- ordered Cd₀.₈Hg₀.₂Se (I4̄m2, no. 119), (100) surface, 8.6 Å thick film: HSEsol ionization potential 6.2 eV
- Nb1 Ta2 (I4/mmm, no. 139), (100) surface, 6.6 Å thick film: HISS+SOC electron work function 3.9 eV
- Mg4 N8 Nb3 Zr1 (R3̄m, no. 166), neutral magnesium monovacancy (site 1 of 2), 32-atom cell, μ_i = μ_i(pure element): PBEsol defect formation enthalpy ΔH_f 3.0 eV
- Al4 As1 Ga3 P6 (R3m, no. 160), neutral gallium-on-aluminum antisite (site 3 of 4), supercell of 56 atoms: r2SCAN calculated widest DOS gap near the Fermi level E_F 1.469 eV, calculated HOMO-LUMO energy gap ΔE_HL 1.469 eV
- ordered HfSnS₂.₅Se₁.₅ (P3m1, no. 156), aluminum at the tin position (next to 3 S and 3 Se), substitution level 1/6: TASK (remark: doubtful) cell spin magnetic moment 0.106 μB, maximum local spin moment 0.025 μB
- ordered Cs₀.₂₅Rb₀.₇₅CO (Amm2, no. 38): MS-B86bl (remark: doubtful: the cell and its end members may not have kept one structure) ΔE_mix vs. I4/mmm CsCO and I4/mmm RbCO 5.067 meV per atom
- As2 In7 P2 Sb3 (Cm, no. 8), carbon at the arsenic position (site 2 of 2), substitution level 1/6: MACE-MPA-0 (machine-learned potential) substitution energy 3.2 eV
- Mn1 Rh2 Ti3 (P4/mmm, no. 123), tungsten at the titanium position (14-fold site), substitution level 1/12: MS-PBEl (remark: doubtful: it includes the strain energy of another functional's geometry) substitution energy 1.6 eV